DFT results

| Compound | Space group | Case | Theory | Remark | Result |
|---|---|---|---|---|---|
| Pd6Ga8Al | R-3, No. 148 | neutral Pd-site vacancy, simulation box of 30 atoms | r2SCAN+SOC | - | electronic DOS in a window of about ±0.4 eV centered on the Fermi energy 0.260 states/eV per atom |
| Hf3ZrS3Se5 | P1, No. 1 | Br incorporated on the Se sublattice (site 1 of 5), site fraction 1/10 | r2SCAN | doubtful: it includes the strain energy of another functional's geometry | ΔE_sub 0.0 eV |